Computed values

the gas-phase dissociative electron attachment e⁻ + Si(iPr)3 → Si(iPr)2 + iPr⁻ was studied in r2SCAN-D4//ωB97X-D3(BJ) (remark: not checked against measurements), where its thermochemical threshold energy at 0 K equals 2.78 eV.

Within r2SCAN-D4//ωB97X-D3(BJ), the gas-phase DEA reaction TaF4(NH2) + e⁻ → TaF3(NH2) + F⁻ (remark: not checked against measurements) is found to have a thermochemical threshold energy at 0 K of 3.04 eV.

Within ωB97M-V//ωB97X-D3(BJ), dissociative electron ionisation of an isolated RuI(CO)4 molecule giving neutral Ru(CO)4, I⁺ and 2 outgoing electrons (remark: not checked against measurements; includes a large, rough spin-orbit shift) is found to have a thermochemical threshold energy at 0 K of 12.27 eV.

the gas-phase dissociative electron attachment e⁻ + Mo(NtBu)Cl → MoCl⁻ + NtBu was studied in PBE0-D3(BJ)//ωB97X-D3(BJ) (remark: not checked against measurements; a ground state's spin is unsure), where its thermochemical threshold energy at 0 K equals 3.35 eV.

Within ωB97M-V//ωB97X-D3(BJ), dissociative electron ionisation of an isolated SiH2Cl2 molecule giving neutral SiH2Cl, Cl⁺ and 2 outgoing electrons (remark: not checked against measurements) is found to have a thermochemical threshold energy at 0 K of 17.77 eV.

Within ωB97M-V//ωB97X-D3(BJ), dissociative electron attachment to gas-phase SnBrI2 yielding SnI2⁻ + Br (remark: not checked against measurements) is found to have a thermochemical threshold energy at 0 K of -0.40 eV.

Within B2GP-PLYP-D3(BJ)//ωB97X-D3(BJ), the gas-phase dissociative electron attachment e⁻ + SiCl2(NEtMe) → SiCl(NEtMe) + Cl⁻ (remark: not checked against measurements) is found to have a thermochemical threshold energy at 0 K of -0.83 eV.

the gas-phase dissociative electron attachment e⁻ + IrCl2(OH) → IrCl2⁻ + OH was studied in PBE0-D3(BJ)//ωB97X-D3(BJ) (remark: not checked against measurements; a ground state's spin is unsure), where its thermochemical threshold energy at 0 K equals -0.36 eV.

Within ωB97M-V//ωB97X-D3(BJ), the gas-phase ion-pair formation e⁻ + RhMe3 → RhMe2⁺ + CH3⁻ + e⁻ (remark: not checked against measurements; a ground state's spin is unsure) is found to have a thermochemical threshold energy at 0 K of 10.34 eV.

the gas-phase dissociative ionization e⁻ + Ta(NtBu)Cl → Ta(NtBu)⁺ + Cl + 2 e⁻ was studied in r2SCAN-D4//ωB97X-D3(BJ) (remark: not checked against measurements; a ground state's spin is unsure), where its thermochemical threshold energy at 0 K equals 11.46 eV.

Within B2GP-PLYP-D3(BJ)//ωB97X-D3(BJ), the gas-phase ion-pair formation e⁻ + Si(iPr)F3 → SiF3⁻ + iPr⁺ + e⁻ (remark: not checked against measurements) is found to have a thermochemical threshold energy at 0 K of 8.96 eV.

Within B2GP-PLYP-D3(BJ)//ωB97X-D3(BJ), the gas-phase dissociative ionization e⁻ + BCl(NMe2)2 → BCl(NMe2)⁺ + NMe2 + 2 e⁻ (remark: not checked against measurements) is found to have a thermochemical threshold energy at 0 K of 11.06 eV.